First-principles data

## BiLaRb$_{2}$Te$_{4}$ in P2/m
DFT-LDA results
formation energy from the elements: -1.0 eV per atom

## ZnSi in Pnma
PET-OMat-S (machine-learned potential) results
formation energy from the elements: 0.3 eV per atom

## Zn$_{3}$CdSe$_{4}$ in R3m
r2SCAN+rVV10 results
remark: doubtful: it includes the strain energy of another functional's geometry
formation energy from the elements: -0.8 eV per atom

## Nb$_{3}$Ti$_{2}$ in R-3m
hybrid DFT (HSE06) results
remark: doubtful: it includes the strain energy of another functional's geometry
formation energy from the elements: 0.1 eV per atom

## MoRe$_{2}$S$_{4}$Se$_{2}$ in P-6m2
rVV10 results
formation energy from the elements: -0.4 eV per atom

## InGa4As3Sb2 in R3m
DFT (PBEsol) results
formation energy from the elements: -0.2 eV per atom

## stannite SnZnAg$_{2}$Te$_{4}$
PET-OMat-S (machine-learned potential) results
formation energy from the elements: -0.2 eV per atom

## Ir$_{4}$Cu$_{3}$Ge$_{2}$ in P-3m1
rVV10 results
formation energy from the elements: 0.0 eV per atom

## Ir$_{3}$Pd$_{3}$GeSi$_{2}$ in P-6
SevenNet-0 (machine-learned potential) results
formation energy from the elements: -0.6 eV per atom

## TaRb$_{3}$TeSePo$_{2}$ in Cm
r2SCAN+D3(BJ)-ATM results
formation energy from the elements: -0.9 eV per atom

## Zn$_{4}$Au$_{2}$Rh in I4/mmm
hybrid DFT (HSE06) results
remark: doubtful: it includes the strain energy of another functional's geometry
formation energy from the elements: -0.4 eV per atom

## CdZn4SeTe4 in R3m
DFT (PBEsol) results
formation energy from the elements: -0.4 eV per atom